Calculated properties

- monoclinic SnUS$_{4}$ in C2/m: r2SCAN+rVV10 shifted to the HSE06 gap long-wavelength limit of the optical refractive index n$_{∞}$ 3.23, optical permittivity ε$_{opt}$ 10.5, index of refraction n for 589 nm light 3.55, birefringence in the long-wavelength limit 1.161, optical anisotropy Δn (589 nm) 1.141, absorption threshold for vertical transitions at α = 1 μm⁻¹ 1.16 eV
- rhombohedral RhLi$_{3}$F$_{6}$ in R$\bar{3}$: r2SCAN shifted to the HSE06 gap long-wavelength limit of the optical refractive index n$_{∞}$ 1.55, optical permittivity ε$_{opt}$ 2.40, index of refraction n for 589 nm light 1.57, birefringence in the long-wavelength limit 0.006, optical anisotropy Δn (589 nm) 0.006, ν$_{d}$ 54